DFT results

We ran Boltzmann equation in r2SCAN+rVV10 on zinc blende aluminum antimonide (temperature: 600) and found that its r2SCAN BTE lattice thermal conductivity at 600 K, averaged over x, y and z is 22.90 W m-1 K-1, its lowest directional κL at 600 K (r2SCAN, phonon BTE) is 22.90 W m-1 K-1, its anisotropy factor κ_lat(max)/κ_lat(min) at T = 600 K from the BTE with the r2SCAN meta-GGA is 1.00, its average phonon broadening relative to mode frequency at 600 K from the BTE with the r2SCAN functional is 0.62 % and its off-diagonal share of the lattice thermal conductivity at 600 K from r2SCAN Boltzmann transport is 0.78 %.